Computed values

Calculations on CuSnO2 (P4mm) with RPBE yield a density of states within about 0.2 eV of the Fermi level of 0.479 states/eV per atom and a mean Fermi velocity of 3.104 10⁵ m/s.